Calculated properties

DFT-HSE06 gives interstitial Al in 3C-SiC in F-43m (charge +3) an isotropic on-site force constant of Al of 31.4 eV/Å².